compound	case	functional	remark	Zr_Mo–V_Mo pair migration barrier along [-111] [eV]	Zr_Mo–V_Mo pair migration barrier along [1-12] [eV]
Zr interface diffusion at the Mo(110) ∥ TiN(111) CSL interface (Ti termination)	surface cell ratio 14:13, misorientation 0.8°, ε1 = 0.2% and ε2 = -2.7% in TiN	RPBE	the same calculation in r2SCAN missed its lab check; an idealized interface	1.70	1.70